First-principles data

r²SCAN+SOC run on Mg2NbAg3 (#123) finished: near-Fermi-level density of states (DOS, window half-width ≈ 0.2 eV) = 0.466 states/eV per atom
hybrid DFT (HSE06) run on Hf3IrAl3Si2 (#189) finished: near-Fermi-level density of states (DOS, window half-width ≈ 0.2 eV) = 0.418 states/eV per atom
DFT-PBEsol run on SrHfPdAs2 (#119) finished: near-Fermi-level density of states (DOS, window half-width ≈ 0.2 eV) = 0.113 states/eV per atom, arithmetic mean of the Voigt and Reuss shear moduli = 20.62 GPa, E_VRH = 56.17 GPa, c11 = 111.8 GPa, c12 = 70.37 GPa, c13 = 45.62 GPa
hybrid DFT (HSE06) run on ordered AuAlSe1.5S0.5 (#1) finished: crystal density = 7.022 g/cc, mean nearest-neighbor separation = 2.408 Å, lattice parameter along the a axis = 3.730 Å, lattice constant b = 6.372 Å, c-axis length = 7.182 Å, avg. distance from S to its 4 NNs = 2.424 Å